Computed values

crystal & symmetry & case & method & remark & result \\
\hline
β-Ga2O3 & C2/m & C on O's site next to Mg on Ga's site, in its lowest form at each charge & r2SCAN & the pair may not be bound; not checked against measurements & lowest eigenvalue of the elastic dipole tensor in charge state -1, with the Fermi level at the VBM (positive for lattice expansion) -2.6 eV; second-largest principal value of the elastic dipole tensor P_ij at q = -1 with the Fermi level at the valence band edge (positive sign for expansion) 12.5 eV; highest elastic dipole principal value for the defect with charge -1, Fermi level at the top of the valence band (expansion positive) 16.6 eV \\
rock salt Zn0.67Mg0.33O with uncompensated vacancies on 2.08% of the O sites & - & fully relaxed Zn₃₂Mg₁₆O₄₇ supercell, one special quasi-random structure & r²SCAN+rVV10 & not checked against measurements & a lattice parameter 4.232 angstrom \\
amorphous 5:1:3 indium-gallium-zinc oxide & - & O atom (bonded to 2 In and 1 Ga; 3.39 Å from the defect) at an O vacancy holding two H (charge +2; as one H on metal and a hydroxyl; the missing O was bonded to 3 In and 1 Zn; nearest metals In at 2.0 Å, In at 2.5 Å, In at 2.6 Å, Zn at 2.6 Å and In at 3.6 Å) & LAK on r²SCAN geometries & such values missed their lab check; a learned potential made the glass & NQCC C_Q for ¹⁷O 4.40 MHz \\
the gas-phase ion-pair formation e⁻ + SiHFI → SiHF⁺ + I⁻ + e⁻ & - & - & PBE0-D3(BJ)//ωB97X-D3(BJ) & not checked against measurements & thermochemical reaction threshold ΔE(0 K) 8.50 eV \\
monoclinic (P21/c) Hf0.5Zr0.5O2 with Al on 3.12% of the cation sites, Sc on 3.12% of the cation sites and compensating vacancies on 1.56% of the O sites & - & stress-free, one quasi-random Hf15Zr15AlScO63 cell & r2SCAN & - & mean strain-clamped static permittivity, electronic plus ionic 18.7; smallest principal static relative permittivity, strain-clamped 15.9; intermediate principal value of the clamped static dielectric tensor 19.6; largest principal static relative permittivity ε^S 20.6 \\
gas-phase dissociative electron attachment e⁻ + InMe2(NiPr2) → InMe2⁻ + NiPr2 & - & - & PBE0-D3(BJ)//ωB97X-D3(BJ) & not checked against measurements & thermochemical reaction threshold ΔE(0 K) 1.35 eV \\
first transition state in the aqueous cleavage of the Ga-O bond of [Ga(OH)3-OSi(OH)3]⁻ (a cluster model of a silicate of Ga) by F⁻ & - & 3 further explicit waters, etchant at 1 mol/L, a path on which the metal first binds the new group; at this point: Ga-F forms & B3LYP-D4/C-PCM & continuum solvation is poor at so high a charge & distance between the central Ga and the leaving O 1.883 angstrom; absolute value of the imaginary frequency 62 cm⁻¹; Ga···F distance for the bond being formed 2.301 angstrom; ∠(incoming group···central atom–leaving group) 86 ° \\
Mg in place of Al at the 180° domain wall on (10-10) in wurtzite AlN & - & the zigzag inversion boundary IDB*, charge -1, one defect per 185 Å² of wall, wall moving held flat & r²SCAN+rVV10 & not checked against measurements; uncorrected for its images' field, which can attract the wall & ΔE‡ of the domain-wall step through the defect, easier direction 5.676 eV; harder-direction activation barrier for a domain-wall step across the defect 5.880 eV; ΔE_barrier for the DW to pass the defect, overall, easier direction 6.118 eV; overall energy barrier for the domain wall to pass the defect, harder direction 6.118 eV \\
beta-Si₃N₄ & P6₃/m & Ir incorporated on the Si sublattice (IrSi), charge +1, atom: N with 2 Si at 1.74 to 1.76 Å and 1 Ir at 1.84 Å, 1.8 Å from the defect & r2SCAN & - & ground-state q_Bader(N) -1.64 e; defect-induced change in the Bader charge on nitrogen 0.67 e \\
PdBa₂ & Pnma & r²SCAN meta-GGA geometry, axes labelled c, a, b from longest to shortest & PBEsol & - & ρ₀λ product along a (constant mean free path approximation) 27.2 ×10⁻¹⁶ Ω m²; resistivity–mean free path product for transport along b, constant-λ approximation 34.1 ×10⁻¹⁶ Ω m²; (ρ₀λ)_c, constant mean free path 58.0 ×10⁻¹⁶ Ω m²; resistivity scaling figure of merit ρλ (constant-λ approximation, from orientation-averaged σ) 36.0 ×10⁻¹⁶ Ω m² \\
Mo₆InSe₈ Chevrel phase & - & r²SCAN geometry & HSE06 + Boltzmann transport with a constant relaxation time & the same calculation in r2SCAN missed its lab check on Hall coefficients for a constant mean free path; a component's sign depends on the scattering that is assumed & ordinary low-field Hall coefficient R_H for B ∥ a at 295 K (negative for electrons) 0.952 ×10⁻¹⁰ m³/C; ordinary part of the weak-field Hall coefficient at 295 K for H//c (R_H < 0 if electron-like) -1.54 ×10⁻¹⁰ m³/C; directionally averaged low-field Hall coefficient R_0 at T = 295 K 0.121 ×10⁻¹⁰ m³/C \\
reaction Al(C2H5)2(acac)* → Al(C2H5)(acac)* + C2H5* on Al-terminated RuAl(100) & - & acac: acetylacetonate & rev-vdW-DF2 & - & TS Al···C distance (bond cleavage) 2.21 angstrom; absolute value of the transition-state imaginary frequency, frozen slab 33 cm⁻¹; net QTAIM charge on the adsorbate in the transition state -1.95 e; ZPE difference between transition state and initial state 0.01 eV \\
α-cristobalite SiO2(101) with 2.4 OSiMe3 and 2.4 OH per nm² & - & C atom (in a molecule with no bond to the surface; bonded to 3 H and C; 1.4 Å below the adsorbate-free surface's top heavy atom) of intact adsorbed acetylacetone (enol), coverage 0.61 per nm² & r²SCAN+rVV10 & one of several forms of this termination; at best metastable, as a reacted form is lower & shortest C-H bond distance 1.09 angstrom; largest bond length d(C–H) 1.10 angstrom; d_C-C 1.48 angstrom \\
the reaction 3 Al(CH3)3(g) + 1/2 [ScCl3]2(g) → Al3Sc(s) + 3 C2H6(g) + 3 CH3Cl(g) & - & - & rev-vdW-DF2 & this method missed its lab check, putting depositions too far uphill & E_elec(products) − E_elec(reactants) 2.06 eV; reaction free energy ΔG(T = 200 °C, p_i = 1 bar for each gas) 1.91 eV; reaction free energy ΔG(T = 300 °C, p_i = 1 bar for each gas) 1.82 eV; reaction free energy ΔG(T = 400 °C, p_i = 1 bar for each gas) 1.75 eV \\
gas-phase dissociative ionization e⁻ + Ni(MeCp)H → NiH⁺ + MeCp + 2 e⁻ & - & - & B2GP-PLYP-D3(BJ)//ωB97X-D3(BJ) & not checked against measurements & thermochemical reaction threshold ΔE(0 K) 11.21 eV \\
gas-phase electron-impact dissociative ionization TaOCl₃ + e⁻ → O⁺ + TaCl₃ + 2e⁻ & - & - & PBE0-D3(BJ)//ωB97X-D3(BJ) & not checked against measurements; a ground state's spin is unsure & thermochemical reaction threshold ΔE(0 K) 21.82 eV \\